First-principles data

| Formula | Space group | Theory | Free-carrier plasma frequency [eV] | Square root of the mean-square Fermi velocity [×10⁵ m/s] | ρλ [×10⁻¹⁶ Ω m²] | Minimum plasma frequency [eV] | Largest intraband plasma frequency [eV] | Best-axis ρλ [×10⁻¹⁶ Ω m²] |
|---|---|---|---|---|---|---|---|---|
| monoclinic Ba₄IrSn | C2/c, #15 | r2SCAN meta-GGA | 1.61 | 3.16 | 67.2 | 1.25 | 2.09 | 46.6 |